Computed values

sandwich of non-crystalline Al2O3 between TiN(001) slabs (oxygen content raised by 5.2 atoms per nm²), added Ti atom (bonded to 5 O at 1.85 to 2.01 Å and 1 N at 2.27 Å; 2.2 Å into the amorphous Al2O3 from the electrode's outer plane) at Ti on Al's site (2.2 Å into the amorphous Al2O3 from the electrode's outer plane) in a stack
functional: DFT (r2SCAN)
remark: one small model of the interface; the stack has a lower, rebuilt form
ground-state QTAIM charge of Ti: 2.29 e
increase in electron population on the core-hole atom from states within about 1 eV of the Fermi energy: 1.11

cubic diamond (carbon), Mo_i diffusion, path: the lowest for long-range travel, charge 0
functional: DFT (r2SCAN)
remark: this method missed its lab check
pressure derivative of the migration barrier, dE_m/dP: 1.4 Å3
strain derivative of the migration barrier for biaxial strain in the (001) plane (tensile positive), minimum over orientations: -322 meV/%
biaxial strain sensitivity of the activation energy for migration, (001) plane, tension positive, signed maximum over orientations: 65 meV/%
lowest (signed) strain coefficient of the migration energy among orientations, under uniaxial tension along [110]: -302 meV/%
max. dE_m/dε over orientations (uniaxial stress ∥ [110], tensile ε > 0): 154 meV/%

the aqueous cleavage of the Si-N bond of Si(NH2)3-NH2 (a cluster model of silicon nitride) by HF, 1 further explicit water, etchant at 1 mol/L, associative path
functional: DLPNO-CCSD(T)/CBS//B3LYP-D4 plus ωB97M-V/SMD solvation
remark: this method missed its lab check; ωB97M-V's Si-N barriers are far below those from measured etch rates
Gibbs free energy barrier at 25 °C (largest rise from the reactants or any preceding minimum): 20.8 kJ/mol
log10 of the reaction rate per bond in 1/s from the Eyring equation at 25 °C with 1 M etchant: 9.2

gallium(III) nitride, V_N-Mn_Ga associate, charge +2, spin 3/2, about Cs symmetry, nucleus: Ga with 4 N at 1.93 to 1.99 Å, 3.17 Å from the atom with the most spin, mean of 2 alike
functional: r²SCAN on HSE06 geometries
remark: may be spin-contaminated
⁶⁹Ga quadrupole coupling constant: 11.3 MHz
site spin magnetisation (Voronoi-cell integration): 0.010 electrons

H2* + F* → HF* + H* on Mo5Si3 (110), Si-terminated surface
functional: harmonic transition-state theory on optB88-vdW//rev-vdW-DF2
remark: the same calculation in rev-vdW-DF2 missed its lab check on barriers; DFT didn't follow the whole path
log10 of the forward reaction rate per site in s⁻¹ at unit coverages and 200 °C: 0.9
log10 of the forward reaction rate per site in s⁻¹ at unit coverages and 300 °C: 2.5
log10 of the forward reaction rate per site in s⁻¹ at unit coverages and 400 °C: 3.7
log10 k_b (s⁻¹ per site, unit coverages) at 300 °C: 9.6

the reaction MoO(Cp)* → MoO* + (Cp)* on Mo(321)
functional: harmonic transition-state theory on rev-vdW-DF2
remark: this method missed its lab check on barriers; an adsorbate's ring lies on the surface, and has nearly left its metal
log10 of the forward rate constant in s⁻¹ at 200 °C: 8.1
log10 of the forward rate constant in s⁻¹ at 300 °C: 8.9
log10 of the forward rate constant in s⁻¹ at 400 °C: 9.5

short-circuited Ir(111)/Hf0.5Zr0.5O2(111)/Ir(111) capacitor with the film in the ferroelectric Pca2_1 phase, 6 cation planes thick, ordered alloy, fcc Ir strained to fit the film, abrupt single-domain model, polarization counted from cubic fluorite, with 1/2 O removed for each outermost cation at its top interface, polarized toward the top interface
functional: PBEsol with a finer k-mesh on r²SCAN+rVV10 geometries
remark: the same calculation in HSE06 missed its lab check
φ_Bn at the interface where P points from the electrode into the film: 1.78 eV
n-type Schottky barrier with polarisation pointing towards the interface: 1.69 eV
E_F − E_V at the interface that the polarisation points away from: 2.23 eV
hole injection barrier at the electrode to which the polarization points: 2.32 eV

monoclinic zirconium oxide in P21/c, monoclinic, point defect As_Zr, total spin moment of 1 μB in the -2 charge state and 0 μB in the -3 charge state
functional: HISS
remark: one charge is never the lowest (negative U); the same atoms are lower as another defect; this method missed its lab check
(2−/3−) charge transition level above the VBM: 5.64 eV
(2−/3−) charge transition level below the CBM: 0.50 eV

cubic niobium(IV) carbide in Fm-3m, cubic, dissolved Os, element-rich limits at μ_i = μ_i(pure element) or where a vacancy formation energy reaches zero, other compounds neglected
functional: DFT (r2SCAN)
remark: not checked against measurements; this route is in doubt
Q_int (equilibrium, Nb-rich, from the most stable site): 7.49 eV
Q_int (equilibrium, C-rich, from the most stable site): 7.56 eV

H/Ru(0001) (1 ML, fcc hollow), C atom (in C8H23N2Si; bonded to 3 H and C; 3.9 Å above the adsorbate-free surface's top heavy atom; one of 2 alike) of reacted SiH2(NEt2)2 (turned into C8H23N2Si (with H from the slab, on Ru)), coverage = 0.63/nm2
functional: r²SCAN ΔSCF on r²SCAN+rVV10 geometries
remark: its lab check passed, but had no case like this; other products may be lower; the hole is probably overscreened in this small cell
C 1s core-level binding energy relative to E_F (calibrated against one experimental peak): 284.90 eV

non-crystalline In2O3, In atom (bonded to 5 O; 2.94 Å from the defect) at interstitial H (charge -1; as a hydroxyl; nearest metals In at 2.6 Å, In at 2.7 Å, In at 2.7 Å, In at 2.9 Å and In at 2.9 Å)
functional: DFT (r2SCAN)
remark: such values missed their lab check, which had only other elements; a learned potential made the glass; metals trap two of the electrons, and in HSE06 such forms are almost never as stable as charge +1; includes a lasting rearrangement of the glass
¹¹⁵In quadrupolar coupling constant C_Q: -153 MHz
η (EFG): 0.58

β-Si3N4 (0001) slab with 6.0 surface NH2 and 6.0 surface NH per square nanometer, etch step (*N)2SiF2 + HF(g) + NH3(g) → (*N)SiF3 + *NH + NH3(g) (HF breaking the Si-N back bond, with NH3 as the proton's relay; once the site has reacted with 1 HF; the site also has a dative bond to *NH2), 1.50 nm² surface cell
functional: HSE06-D3(BJ)//r²SCAN+rVV10
remark: not checked against measurements; a better way to the gas may need less
desorption energy of the volatile product: 0.36 eV

Ga on Al's site near the interface of amorphous Al2O3 on amorphous In3GaZn2O8, 0.6 Å into the amorphous Al2O3 from interface 2, at a site bonded to 5 O
functional: hybrid DFT (HSE06)
remark: one site in one model
total spin magnetization in charge state 0: 0.00 μB
shortest interatomic distance from the Ga atom to a bonded neighbour, O, charge state 0: 1.883 angstrom
IAO charge of the Ga atom, charge state 0: 1.11 e

single free-standing layer of hexagonal BN, one impact of a neutral 25 eV Ne atom, incident along the normal, aimed at a point 0.1 Å from the highest B atom, on a line that passes 0.10 Å from B at the top and 1.38 Å from N at the top, slab at 0 K, at the moment of the greatest force on the projectile
functional: RPBE on r²SCAN geometries
remark: not checked against measurements; one trajectory, not a mean
potential energy referenced to the undisturbed surface and a distant projectile: 15.87 eV

4H-carborundum, Si_C-As_Si associate, 4H polytype, charge 0, spin 1/2, on the hexagonal site of C and the quasi-cubic site of Si, about Cs symmetry, nucleus: C with 3 Si at 1.87 Å and 1 As at 1.98 Å, 1.98 Å from the atom with the most spin
functional: PBEsol on HSE06 geometries
remark: this charge is never the stable one
¹³C isotropic hyperfine parameter a_iso: 72.6 MHz
dipolar ¹³C hyperfine coupling constant T (A∥ = a_iso + 2T): 8.09 MHz
site spin magnetisation (Voronoi-cell integration): 0.099 electrons

Si(100)-(2×1), with one H on each dimer atom, band of the C-C stretch of CH bonded to two C (mixed with the bend of CH bonded to two C; 2 modes per cell) at the reacting site after the step Si-H* + Ir(acac)3 → Si-Ir(acac)2* + Hacac, 1.2 nm² cell
functional: rev-vdW-DF2
remark: not checked against measurements; the product may have lower forms
IR intensity per cell with the field normal to the surface: 3.4 km/mol

antipolar orthorhombic (Pbca) ZrO2 doped with 12.5 cat.% Ce, Zr28Ce4O64 SQS supercell, one configuration, matched to the polar phase's (001) plane at +2% biaxial strain, own lowest-energy orientation
functional: DFT (r2SCAN)
remark: not checked against measurements
calculated band gap E_g (counting any defect levels): 2.28 eV

amorphous indium gallium oxide with an atomic In:Ga ratio of 1:2, O atom (bonded to 3 Ga; 2.89 Å from the defect) at interstitial H (charge +1; as a hydroxyl; nearest metals Ga at 2.3 Å, Ga at 2.5 Å, Ga at 2.6 Å, In at 2.8 Å and In at 2.9 Å)
functional: LAK on r²SCAN geometries
remark: such values missed their lab check; a learned potential made the glass
¹⁷O quadrupole coupling constant (C_Q): 5.46 MHz

monoclinic hafnium dioxide in P21/c, monoclinic, H_i-Ca_Hf associate, charge 0, spin 1/2, about C1 symmetry, nucleus: Ca with 1 H at 2.18 Å and 7 O at 2.21 to 2.48 Å, part of the defect, 2.48 Å from the atom with the most spin
functional: r²SCAN on HSE06 geometries
remark: this charge is never the stable one; the isotropic part lacks core polarization
⁴³Ca Fermi-contact hyperfine constant: 0.14 MHz
anisotropic ⁴³Ca hyperfine constant b (A∥ = a + 2b): -1.23 MHz

amorphous indium zinc oxide with an atomic In:Zn ratio of 1:1, O atom (bonded to 1 In and 3 Zn; to 1 In and 2 Zn without the defect; 3.09 Å from the defect) at an O vacancy holding one H (charge +1; as H on metal; the missing O was bonded to 1 In and 3 Zn; nearest metals In at 1.8 Å, Zn at 2.1 Å, Zn at 2.3 Å, Zn at 3.1 Å and Zn at 3.3 Å)
functional: DFT (r2SCAN)
remark: not checked against measurements; a learned potential made the glass; includes a lasting rearrangement of the glass; without the cell's charged background, about 0.2 eV higher per unit of positive charge; with the core hole its sign may differ
initial-state O 1s core-level shift (CLS) from the mean O binding energy in the defect-free film: 0.38 eV
O 1s binding energy shift in the initial-state approximation, relative to the same atom without the defect: 0.41 eV

thermal ALD of Ni on Ni(111) from Ni(tmeda)Cl2, then NH3, doses: 10 Pa for 2 s then 100 Pa for 10 s, with 5 s purges, tmeda: tetramethylethylenediamine
functional: a mean-field microkinetic model on rev-vdW-DF2 (worse than guessing on published processes)
remark: this model missed its lab check; depends on steps whose barriers are unknown; the model has no sink for the precursor's carbon, so any that stays limits growth; saturation is unsure, as dense layers rebuild the surface; rests on which adsorbates are assumed to crowd each other
lower limit of the ALD temperature window (scanned from 50 to 400 °C): 300 °C

pristine (010) facet of β-phase Ga2O3, F atom (in C4F5; bonded to C; F-C 1.39 Å; one of 4 alike) of reacted hexafluorobutadiene (split into F (on Ga) and C4F5 (on Ga and O)), coverage = 0.73/nm2
functional: PBEsol ΔSCF on r²SCAN+rVV10 geometries
remark: not checked against measurements; the surface is metastable, as it has a lower form; other products may be lower
core-level F 1s binding-energy shift (relative to F bonded to C in gaseous C4F6, a weighted mean over 6 such atoms): -2.35 eV

Mg3CdTe4 in P-43m, P on Cd's site, an ordered alloy
functional: r²SCAN+rVV10 with HSE06 band edges
remark: spin-orbit coupling matters here, and is left out; a charge may not be stable; the host's gap may be too narrow
(2−/3−) charge transition level above the VBM: 2.62 eV
(2−/3−) charge transition level below the CBM: 0.14 eV

amorphous SiO2 surface with OH at an areal density of 4.1 nm⁻², C atom (in a molecule with no bond to the surface; bonded to 3 H and C; one of 2 alike) of intact adsorbed HNEt2, coverage = 0.69/nm2
functional: HSE06 ΔSCF on r²SCAN+rVV10 geometries
remark: its lab check passed, but had no case like this; one small patch, and a learned potential made the glass; the surface is metastable, as it has a lower form; at best metastable, as a reacted form is lower
C 1s binding energy (referenced to the vacuum level of the adsorbate-free surface, calibrated to one measured line): 290.09 eV